Computed values

formula  symmetry  case  theory  remark  result
GaZn₂Ir₂  #127  neutral iridium on the gallium site (Ir_Ga), periodic cell with 30 atoms  r2SCAN meta-GGA  -  mean outward displacement of first-shell atoms from the defect site 0.063 Å; largest displacement of a host atom 0.503 Å
ordered Mg₀.₁₂₅Zn₀.₈₇₅S₀.₅Se₀.₅  #1  mercury atom occupying a zinc lattice site (Hg_Zn) (site 2 of 7), site fraction 1/14  GW (G0W0 from r²SCAN)  -  computed largest Eg near the Fermi energy 2.699 eV; computed energy gap between occupied and unoccupied states 2.699 eV
HfTiSe4  P2/m  -  r²SCAN+D3(BJ)  -  theoretical density 6.391 g/cm³; average distance from each atom to its closest neighbor 2.585 Å; mean interatomic distance between hafnium and its 6 nearest neighbouring atoms 2.642 Å; mean interatomic distance between titanium and its 6 nearest neighbouring atoms 2.573 Å
HfZr3GaSi  C2  -  DFT (PBEsol)  -  bulk modulus B0 127 GPa
Y₄Ge₂N  #139  -  DFT (PBEsol)  -  atomic volume 22.2 Å3/atom
WNiP₂  #194  -  HSEsol  -  density of electronic states g(E) within roughly 0.2 eV on either side of the Fermi level 0.188 states/eV per atom
Ti5Ta2Pd  Fmm2  -  r2SCAN meta-GGA  -  lattice parameter a 6.446 Å; cell parameter along the b axis 9.062 Å; lattice parameter c 9.198 Å
AlIn₂As₃  #44  -  r2SCAN meta-GGA  -  formation energy per atom -0.47 eV atom⁻¹
NiV2O6  C2/c  -  DFT-LDA  -  largest single-site spin moment (m_max) 1.515 μ_B
Ag₃Pt  #221  copper atom occupying a platinum lattice site (Cu_Pt), site fraction 1/8  rSCAN  doubtful: it includes the strain energy of another functional's geometry  substitutional energy 0.29 eV
WNb₃C₄ (112̄0)  #166  7.8 Å slab  HSE06 hybrid DFT  doubtful: it includes the strain energy of another functional's geometry  γ_surf 3.13 J/m²
TaNO  C2/m  Ir substituting for Ta (next to 3 N and 3 O), 1 in 12  HSE06 hybrid DFT  -  lattice parameter a 12.93 Å; cell parameter along the b axis 3.864 Å; lattice parameter c 6.692 Å; average nearest-neighbor distance at the 6-coordinate dopant site 1.995 Å; volume change per atom -0.473 %
V₂Al₂O₇  #15  neutral missing oxygen atom (Va_O) (site 2 of 4), periodic cell with 44 atoms  DFT (PBEsol)  -  mean outward displacement of first-shell atoms from the defect site 0.102 Å; largest displacement of a host atom 0.608 Å
Al₄Au₄Ba₃  #121  neutral native aluminum interstitial (Alᵢ), pure-element reservoirs, 33-atom supercell  HSE06 hybrid DFT  doubtful: it includes the strain energy of another functional's geometry  energy of formation 1.20 eV
PbMg₂F₆ (112̄0)  #162  10.6 Å slab  r2SCAN meta-GGA  -  computed bandgap energy 5.76 eV
double perovskite Sr2AlTaO6  Fm-3m  Pt substituting for Al, 1 in 4  DFT-LDA  doubtful: it includes the strain energy of another functional's geometry  substitutional energy 8.96 eV
Mn₃NbTiHf  #139  -  AM05  -  density of electronic states g(E) within roughly 0.4 eV on either side of the Fermi level 0.944 states/eV per atom; spin polarisation of the electronic states near the Fermi level -31.42 %; largest single-site spin moment (m_max) 1.536 μ_B
Tl₂CaBr₄  #2  neutral hydrogen interstitial (Hᵢ), pure-element reservoirs, 35-atom supercell  HSE06 hybrid DFT  doubtful: it includes the strain energy of another functional's geometry  energy of formation 2.99 eV
Al₅IrFe₄  -  (110)-oriented film, about 8 Å thick, with zinc in place of the outermost aluminum  HSE12  -  computed bandgap energy 0.00 eV
Rb2LiAlF6  P-3m1  -  HLE16  -  electron band mass 0.64 mₑ
CoIr₆Ru₅  #71  -  vdW-DF2  -  density of electronic states g(E) within roughly 0.4 eV on either side of the Fermi level 1.052 states/eV per atom; spin polarisation of the electronic states near the Fermi level -1.36 %; largest single-site spin moment (m_max) 0.474 μ_B
MgHgPbSiP4  I-4  -  HLE17  -  electron band mass 0.12 mₑ
Ni₂PdCoFe₂  #12  -  r2SCAN meta-GGA  -  magnetic moment 1.58 μ_B/atom
ordered CsLiCd₀.₅Hg₀.₅Se₂  #21  -  DFT (PBEsol)  -  theoretical density 5.472 g/cm³; average distance from each atom to its closest neighbor 2.871 Å; lattice parameter a 6.154 Å; cell parameter along the b axis 14.56 Å; lattice parameter c 6.155 Å; mean interatomic distance between mercury and its 4 nearest neighbouring atoms 2.686 Å